1. a-SiO₂ functionalized with OH at 4.1 groups/nm², C atom (in C7H11NZr; bonded to H, 2 C and Zr; one of 5 alike) of the adsorbed product of the step O-H* + O-Zr(C5H5)(NMe2)2* → (O)2Zr(C5H5)(NMe2)* + HNMe2 (earlier: ZrCp(NMe2)3 binds at O-H and loses NMe2 as HNMe2), coverage = 0.69/nm2: HSE06 ΔSCF on r²SCAN+rVV10 geometries (remark: not checked against measurements; one small patch, and a learned potential made the glass; the surface is metastable, as it has a lower form; the product may have lower forms) core-level C 1s binding-energy shift (relative to C bonded to H, 2 C and Zr in gaseous ZrCp(NMe2)3) 0.84 eV